HfK4O4 (101) surface (space group P-1) by r²SCAN => ionization energy 3.41 eV
Ra4Ti3O10 (space group Fmm2), (010) surface by r²SCAN => ionization energy 3.05 eV
Ni4Li2Si4O13 (001) surface (space group P-1) by r²SCAN+U => ionization energy 5.99 eV
TaFeTe3 (100) surface (space group P21/m) by r²SCAN+rVV10 => ionization energy 4.74 eV
Mg2BiO4 (110) surface (space group P2221) by r²SCAN => ionization energy 5.04 eV
CdMg2Se3 (10-10) surface (space group P63mc) by r²SCAN+rVV10 => ionization energy 6.14 eV
HfCu2Ba2Se5 (10-1) surface (space group C2/m) by r²SCAN => ionization energy 4.67 eV
LaBi3S6 (space group P21/m), (10-1) surface by r²SCAN+rVV10 => ionization energy 4.72 eV